{"formula": "Ru(acac)3* → Ru(CH3C(O)CHC(CH2)O)(acac)2* + H* on Ru(10-15) with 8.9 H nm⁻² preadsorbed", "case": "1.69 nm² cell, acac: acetylacetonate", "xc": "RPBE//rev-vdW-DF2", "ETS relative to the gas-phase reactant [eV]": 1.18, "ΔETS relative to the clean surface (gas-phase reference for both) [eV]": 1.90}
{"formula": "N2H4* → NH2NH* + H* on acac-precovered Ir(211) (1.6 acac/nm²)", "case": "1.82 nm² cell, acac: acetylacetonate", "xc": "optB88-vdW//rev-vdW-DF2", "remark": "the same calculation in rev-vdW-DF2 missed its lab check on clean surfaces' barriers; the layer has a lower arrangement that the search missed; the layer rearranges into a lower form than its reference; the search may have missed a lower arrangement of the layer; any barrier to entering the layer is left out", "ETS relative to the gas-phase reactant [eV]": -1.26}
{"formula": "loss of one H atom from adsorbed H2O2 to the Mo(110) surface, leaving OOH* and H*, at a (CH3)3CN precoverage of 2.9 per nm²", "case": "1.75 nm² cell", "xc": "optB88-vdW//rev-vdW-DF2", "remark": "the same calculation in rev-vdW-DF2 missed its lab check on clean surfaces' barriers; only an estimate, as no saddle converged; a reactant or product has no intact minimum", "ETS relative to the gas-phase reactant [eV]": -1.05}
{"formula": "reaction Rh(CH2CHCHCH2)(Cp)* → Rh(cyclo[CCHCHCHCH])(CH2CHCHCH2)* + H* on Rh(211) precovered with 7.9 NH per nm²", "case": "1.78 nm² cell", "xc": "RPBE//rev-vdW-DF2", "ETS relative to the gas-phase reactant [eV]": 2.81}